P at the Σ17 (530)[001] symmetric tilt grain boundary in bcc Mo, substituting for Mo 2.6 Å from the boundary plane, one solute atom per 0.87 nm² / DFT-r2SCAN (remark: this method missed its lab check) / segregation energy from a substitutional site in bulk Mo (negative if bound): -1.07 eV